Calculated properties

At the r²SCAN level, antiperovskite Co3GaN shows an incompressibility of 230 GPa. According to r2SCAN+rVV10, hexagonal BaMo6Te3S3 (P-6) has an incompressibility of 50 GPa. According to r2SCAN+D4, monoclinic Ag2IF·H2O (P21) has an incompressibility of 33 GPa. According to r2SCAN+rVV10, tetragonal Na4OBr2 (I4/mmm) has an incompressibility of 30 GPa. According to r²SCAN, orthorhombic Ca2Ni3Ga5 (Ibam) has an incompressibility of 89 GPa. At the r2SCAN+U level, perovskite HoVO3 shows an incompressibility of 206 GPa. At the r²SCAN level, orthorhombic Ca2ZnO3 (Cmc21) shows an incompressibility of 101 GPa. According to r²SCAN, cubic Sc3TiO6 (Ia-3) has an incompressibility of 187 GPa. In experiments on BeAl2O4 (Pnma), the bulk modulus is 242 GPa (chrysoberyl, single crystal, isothermal, pressure derivative assumed 4, static compression). At the r2SCAN+rVV10 level, olivine-type beryllium aluminate shows an incompressibility of 239 GPa. According to r2SCAN+rVV10, monoclinic TiSn3Ge8Te12 (Cm) has an incompressibility of 36 GPa. At the r2SCAN+rVV10 level, orthorhombic Li9Mg3Zn2 (Immm) shows an incompressibility of 24 GPa. At the GGA-PBEsol level, orthorhombic La2Ag5Al5 (Pmmm) shows an incompressibility of 95 GPa. According to r²SCAN, monoclinic Ti4N (P2/m) has an incompressibility of 149 GPa. At the r²SCAN level, trigonal Ga2Al4O9 (P-3c1) shows an incompressibility of 249 GPa. At the r2SCAN+rVV10 level, trigonal Ge3Te2Se (P-3m1) shows an incompressibility of 59 GPa. At the r²SCAN level, rhombohedral CuMo17N36 (R3m) shows an incompressibility of 329 GPa.